Calculated properties

amorphous Sn42In39Mg19 oxide by r²SCAN with HSE06's shift (remark: a learned potential made the glass) -> refractive index (633 nm) 2.038
GaZnSiInOx glass (Ga:Zn:Si:In = 52:19:17:12) by r²SCAN with HSE06's shift (remark: a learned potential made the glass) -> refractive index (633 nm) 1.855
InGeSnOx glass (In:Ge:Sn = 64:18:18) by r²SCAN with HSE06's shift (remark: a learned potential made the glass) -> refractive index (633 nm) 2.052
InSnMgOx glass (In:Sn:Mg = 51:35:14) by r²SCAN with HSE06's shift (remark: a learned potential made the glass) -> refractive index (633 nm) 2.061
In-Zn-Sn-O glass (cation ratio In:Zn:Sn = 46:32:22) by r²SCAN with HSE06's shift (remark: a learned potential made the glass) -> refractive index (633 nm) 2.114
ZnInSiOx glass (Zn:In:Si = 52:29:19) by r²SCAN with HSE06's shift (remark: a learned potential made the glass) -> refractive index (633 nm) 1.936
silicon lithium titanium oxide glass (Li/(Si+Li+Ti) = 0.16, Ti/(Si+Li+Ti) = 0.06) by r²SCAN with HSE06's shift (remark: a learned potential made the glass) -> refractive index (633 nm) 1.553
SnGaInZnOx glass (Sn:Ga:In:Zn = 28:27:27:18) by r²SCAN with HSE06's shift (remark: a learned potential made the glass) -> refractive index (633 nm) 2.045
amorphous Zn60Ga40 oxide by r²SCAN with HSE06's shift (remark: a learned potential made the glass) -> refractive index (633 nm) 1.962
SnSiZnInOx glass (Sn:Si:Zn:In = 64:22:8:6) by r²SCAN with HSE06's shift (remark: a learned potential made the glass) -> refractive index (633 nm) 1.937
amorphous Zn60Sn23In17 oxide by r²SCAN with HSE06's shift (remark: a learned potential made the glass) -> refractive index (633 nm) 2.102
Si0.632N0.368:H glass (32 at.% H, 2.305 g/cm3) by r²SCAN with HSE06's shift (remark: a learned potential made the glass; this method failed a lab check: refractive index) -> refractive index (633 nm) 2.483
In-Sn-Ga-O glass (cation ratio In:Sn:Ga = 54:32:14) by r²SCAN with HSE06's shift (remark: a learned potential made the glass) -> refractive index (633 nm) 2.082
ZnInZrOx glass (Zn:In:Zr = 46:31:23) by r²SCAN with HSE06's shift (remark: a learned potential made the glass) -> refractive index (633 nm) 2.099
amorphous Sn50Ge30Zn20 oxide by r²SCAN with HSE06's shift (remark: a learned potential made the glass) -> refractive index (633 nm) 1.992
Sn-In-Ga-O glass (cation ratio Sn:In:Ga = 42:31:27) by r²SCAN with HSE06's shift (remark: a learned potential made the glass) -> refractive index (633 nm) 2.054
SnSiInGaOx glass (Sn:Si:In:Ga = 41:24:18:17) by r²SCAN with HSE06's shift (remark: a learned potential made the glass) -> refractive index (633 nm) 1.904
amorphous Al95La5 oxide by r²SCAN with HSE06's shift (remark: a learned potential made the glass) -> refractive index (633 nm) 1.693
InSnSiOx glass (In:Sn:Si = 36:34:30) by r²SCAN with HSE06's shift (remark: a learned potential made the glass) -> refractive index (633 nm) 1.895
SiLaZrOx glass (Si:La:Zr = 70:25:5) by r²SCAN with HSE06's shift (remark: a learned potential made the glass) -> refractive index (633 nm) 1.670
amorphous In35Ga33Zn32 oxide by r²SCAN with HSE06's shift (remark: a learned potential made the glass) -> refractive index (633 nm) 2.044
indium magnesium oxide glass (Mg/(In+Mg) = 0.15) by r²SCAN with HSE06's shift (remark: a learned potential made the glass) -> refractive index (633 nm) 2.095
Sn-Zn-O glass (cation ratio Sn:Zn = 71:29) by r²SCAN with HSE06's shift (remark: a learned potential made the glass) -> refractive index (633 nm) 2.081
SiPLaCaOx glass (Si:P:La:Ca = 52:26:12:10) by r²SCAN with HSE06's shift (remark: a learned potential made the glass) -> refractive index (633 nm) 1.572